Task: estimate the r²SCAN with HSE06 band edges result for a chromium dopant on a hafnium site in orthorhombic Hf3N2O3 in Cmcm (8f site at (0, 0.14, 0.56)).
Answer: FWHM at 300 K of the luminescence from electron capture by a centre of charge 0 0.67 eV

Task: estimate the HSE06 result for a carbon dopant on an oxygen site in monoclinic Bi2O11Te4 (4e Wyckoff site, (x, y, z) = (0.24, 0.17, 0.39)).
Answer: E(4+/3+) - E_VBM 1.81 eV, E_CBM - E(4+/3+) 2.25 eV, E(3+/2+) - E_VBM 2.06 eV and E_CBM - E(3+/2+) 2.01 eV

Task: estimate the r²SCAN+rVV10 result for the random-alloy phase of ZnTeS (S fraction 0.244) in F-43m.
Answer: average Zn–Te bond length 2.62 Å and average Zn–S bond length 2.38 Å

Task: estimate the r²SCAN with HSE06 band edges result for a barium-on-scandium antisite defect in monoclinic BaO10Sc2Si3 in P21/m (remark: further charges may be stable).
Answer: ZPL (e⁻ capture at q = 0) 5.22 eV, reorganization energy for electron capture by the q = 0 defect 1.45 eV, mean phonon energy ħω for electron capture at q = 0 75 meV, lower bound on the electron–phonon coupling strength (Huang–Rhys S) for electron capture at defect charge 0 19.2, classical ΔE_b for nonradiative electron capture at charge 0 2.46 eV and vertical emission energy for radiative electron capture by the 0 state 3.77 eV

Q: What does r²SCAN+rVV10 give for orthorhombic CuScSe5Sn2 in Cmc21?
A: The exfoliation energy E_exf with the layer frozen at its bulk geometry is 54.5 meV/Å^2, the interlayer distance in the bulk crystal is 9.07 Å and the shortest distance between atoms in adjacent layers is 3.36 Å.

Q: What does HSE06 give for the (100) surface of LaNiBi in F-43m (ending in LaBi over Ni, from the bulk band edges)?
A: The ionization potential is 3.40 eV.

Task: estimate the r²SCAN+rVV10 result for Cs2LiGaP2 in Ibam (remark: The free layer's ionisation energy lies outside the usual range, so it may be wrong).
Answer: interlayer distance in the bulk crystal 8.17 Å and shortest distance between atoms in adjacent layers 4.01 Å

Task: estimate the r2SCAN result for the (101) surface of NdRh2Ge2 in I4/mmm (ending in Nd over Rh).
Answer: workfunction 2.48 eV

Q: What does HSE06 give for Ga on Si's site next to vanadium (V, which isn't a vacancy) on Si's site in 4H-SiC in P63mc?
A: The spin magnetic moment in the 0 charge state is 0 Bohr magnetons, the spin magnetic moment in the -1 charge state is 1 Bohr magnetons and the spin magnetic moment in the -2 charge state is 2 Bohr magnetons.

Q: What does r²SCAN+rVV10 with HSE06 band edges give for a nitrogen dopant on a selenium site in orthorhombic AsSbSe3 in Pnma (4c (0.3, 0.25, 0.71))?
A: The acceptor ionization energy (0/1−) is 0.00 eV and the E_CBM - E(0/1−) is 0.93 eV.

Task: estimate the r²SCAN+rVV10 with HSE06 band edges result for a boron dopant on a tin site in tetragonal Ga4Sb2SeSn in I-42m.
Answer: acceptor ionization energy (0/1−) 0.02 eV and E_CBM - E(0/1−) 0.65 eV

Task: estimate the r2SCAN result for the (001) surface of SrIrIn6 in Pmma (ending in Sr over 2 In and, on the other side, ending in In over 2 In).
Answer: mean surface energy γ 0.83 J m-2 and average of the principal surface stresses (mean of both faces, tension positive) 1.3 N/m

Q: What does r2SCAN give for interstitial tin diffusion in hexagonal MoS2 in P63/mmc (bulk 2H, q = 0, unpaired electrons: 2) (remark: r2SCAN's barrier changed by -0.24 eV from the smaller supercell to the larger, so it may not be converged in the cell's size; In r2SCAN, at the lowest form, 2.0 electrons are in levels that lie above the host's conduction edge or under 0.15 eV below it, so they may be the host's, and the defect may not hold this charge there; In r2SCAN, at the highest saddle, 1.0 electrons are in levels that lie above the host's conduction edge or under 0.15 eV below it, so they may be the host's, and the defect may not hold this charge there; If the spin changes on the way, to 0 unpaired electrons, the barrier in r2SCAN could be as low as 0.82 eV)?
A: The migration energy in the (0 0 1) plane is 0.97 eV.

Q: What does HSE06 give for a hydrogen interstitial in tetragonal B2CS in I-42d?
A: The E(1+/1−) - E_VBM is 1.46 eV and the E_CBM - E(1+/1−) is 0.76 eV.

Q: What does r2SCAN give for the random-alloy phase of BaRuCrAs2 in I4/mmm?
A: The average volume per atom is 22.1 Å³ per atom.

Q: What does HSE06 give for Sn on Si's site next to Te on Si's site in diamond cubic Si in Fd-3m (remark: shallow levels aren't counted)?
A: The maximum stable charge is 2 e and the lowest stable charge state q_min is 0 e.